Calculated properties

With DFT (r2SCAN), we obtain for Mg3Au4Zn4 [Immm] a DOS at the Fermi level (SOC included) of 0.31 per eV per atom.